When a C atom (in C14H17Ru; bonded to H, 2 C and Ru, and to Ta of the surface) of reacted Ru(EtCp)2 (split into C14H17Ru (on Ta) and H (on Ta)) on clean Ta(110) (0.81 nm⁻² coverage) is calculated with r2SCAN on r2SCAN+rVV10 geometries (remark: other products may be lower), the ground-state partial charge on C from Bader analysis is -0.36 e, the Bader charge on C in the core-hole state, including the charge of the hole is -1.26 e and the Bader electrons gained by the adsorbate upon core-hole creation (overestimates the charge transfer) is 0.73.
When Pb-for-N substitution in a suspended h-BN monolayer is calculated with HSE06 (remark: such sites, shapes and spins missed their lab check), the net magnetic moment from spin at q = +2 is 1 μ_B, the nearest-neighbor Pb–B distance in charge state +2 is 2.61 angstrom, the QB(Pb) at q = +2 is 0.76 e, the net magnetic moment from spin at q = +1 is 0.0 μ_B, the nearest-neighbor Pb–B distance in charge state +1 is 2.36 angstrom and the QB(Pb) at q = +1 is 0.60 e.